DFT results

Formula; Symmetry; Case; Theory; Remark; Result
PtRuTa2; C2/m; (001) facet, slab thickness = 4.8 Å; HSE; doubtful; density of states within about 0.2 eV of the Fermi energy 0.776 states/eV per atom
S6Y5; C2/m; (010) facet, slab thickness = 11.5 Å; GGA-PBEsol; doubtful: the average over energy may be far from the value at the Fermi level itself, and can even change the other way; density of states within about 0.2 eV of the Fermi energy 0.475 states/eV per atom
ordered SnSi1.5Ge0.5C2; Imm2; (010) facet, slab thickness = 3.4 Å; GGA-PBEsol; doubtful; density of states within about 0.2 eV of the Fermi energy 0.229 states/eV per atom
Ni3Ta2; P4/nmm; (100) facet, slab thickness = 4.7 Å; HSEsol; -; density of states within about 0.2 eV of the Fermi energy 0.692 states/eV per atom
NiPtRhW; I-4m2; -; GGA-PBEsol; -; "density of states within about 0.2 eV of the Fermi energy 0.638 states/eV per atom; avg. Fermi velocity v_F 4.031 10⁵ m/s; Hill-averaged shear modulus G_H 141.1 GPa; Hill Young's modulus E_H 367.2 GPa; C11 418.8 GPa; C12 256.6 GPa"
Sc3Se2Te2; C2/m; -; HSE; -; density of states within about 0.2 eV of the Fermi energy 0.276 states/eV per atom
MoNTi; P4/nmm; (100) facet, slab thickness = 7.6 Å; MS1; -; density of states within about 0.2 eV of the Fermi energy 0.653 states/eV per atom
Co5Ta4; -; (100)-oriented film, approximately 12 Å thick, {110} in cubic notation; v2-sregTM; -; density of states within about 0.2 eV of the Fermi energy 0.974 states/eV per atom
SrCa2Pd2; P4/mbm; -; WC; doubtful; density of states within about 0.2 eV of the Fermi energy 0.317 states/eV per atom
CaCs4F5; I4/m; -; GAM; -; density of states within about 0.2 eV of the Fermi energy 0.151 states/eV per atom
As2GaY6; P-62m; -; r²SCAN+SOC; -; density of states within about 0.2 eV of the Fermi energy 1.268 states/eV per atom
BaGa; P6_3/mmc; (11-20) facet, slab thickness = 16.8 Å; HSEsol; doubtful; density of states within about 0.2 eV of the Fermi energy 0.969 states/eV per atom
CoNb; Pnma; (001) facet, slab thickness = 7.5 Å; GGA-PBEsol; -; density of states within about 0.2 eV of the Fermi energy 0.971 states/eV per atom
ordered Zr0.75Ti0.25N; I4/mmm; -; OFR2; -; density of states within about 0.2 eV of the Fermi energy 0.384 states/eV per atom
C2Nb4SSn; P-6m2; (11-20) facet, slab thickness = 6.5 Å; GGA-PBEsol; doubtful; density of states within about 0.2 eV of the Fermi energy 0.691 states/eV per atom
In2Rh; I4/mcm; (101) facet, slab thickness = 10.7 Å; HSE; doubtful; density of states within about 0.2 eV of the Fermi energy 0.303 states/eV per atom
Al3Au2NiSc2Zr; -; (010)-oriented film, film thickness ca. 12 Å, Miller–Bravais indices {10-10} in the hexagonal parent, Ag substitution at the outermost Au positions; GGA-PBEsol; -; density of states within about 0.2 eV of the Fermi energy 0.779 states/eV per atom
LaNiSi2; -; (11-20)-oriented film, ca. 8 Å thick, in the ordered crystal's own setting, outermost La sites occupied by Nd; GGA-PBEsol; -; "density of states within about 0.2 eV of the Fermi energy 1.136 states/eV per atom; spin polarization P close to the Fermi level 57.54 %; max. atomic spin moment m_s 3.314 Bohr magnetons"
Hf3TiBi2P2; P3m1; -; HSE; -; density of states within about 0.2 eV of the Fermi energy 0.233 states/eV per atom
Ir3Se2Te4; C2/m; -; N12; -; density of states within about 0.2 eV of the Fermi energy 0.195 states/eV per atom
MgY6Ru5; Immm; (001) surface, 21.6 Å film; HSE; -; density of states within about 0.2 eV of the Fermi energy 0.545 states/eV per atom
LaP2Rh2; P4/nmm; (100) facet, slab thickness = 8.3 Å; vdW-DF3-opt2; -; density of states within about 0.2 eV of the Fermi energy 0.433 states/eV per atom
LaNbOP; P4/nmm; (100) facet, slab thickness = 10.0 Å; r²SCAN; -; density of states within about 0.2 eV of the Fermi energy 0.465 states/eV per atom
Al2Mo2Ti; -; (100)-oriented film, ca. 10 Å thick, in the ordered crystal's own setting, outermost Al sites occupied by Ge; HSE; -; density of states within about 0.2 eV of the Fermi energy 0.466 states/eV per atom